Calculated properties

1. underdense amorphous InGaZnO4 of density 5.53 g/cm³, O atom (bonded to 3 Ga; 2.50 Å from the defect) at an O vacancy holding one H (charge +1; as H on metal; the missing O was bonded to 3 Ga and 1 Zn; nearest metals Ga at 2.1 Å, Zn at 2.2 Å, Ga at 2.4 Å, Ga at 2.5 Å and Ga at 3.1 Å): LAK on r2SCAN geometries (remark: such values missed their lab check; a learned potential made the glass; the structure isn't a minimum in HSE06) ¹⁷O quadrupolar coupling constant C_Q 5.12 MHz
2. α-cristobalite SiO2(101) slab terminated by 4.9 single Si–OH groups per nm² of surface, etch step (*O)3Ge(OH) + HF(g) → (*O)3GeF + H2O(g) (HF replacing OH; Ge in place of the reacting Si atom), 1.63 nm² cell: r2SCAN+rVV10 computed band gap of the thin slab before the reaction step, including surface states 6.36 eV, computed HOMO–LUMO gap of the thin slab at the transition state, including surface states 6.07 eV, computed gap between the highest occupied and lowest unoccupied levels of the thin slab, surface states included, after the step and loss of any gaseous product 6.29 eV